PBE predicts that Mg2BeF6 (P21) has a V/N of 11.2 Å^3/atom.

r2SCAN predicts that ZrPtSb (Pnma, No. 62) has a V/N of 20.1 Å^3/atom.

r2SCAN predicts that LaCoAl2 (Cmcm, No. 63) has a formation energy of -0.44 eV per atom.

r2SCAN gives U5Ir3C (P6_3/mcm, No. 193) a formation energy of -0.44 eV per atom.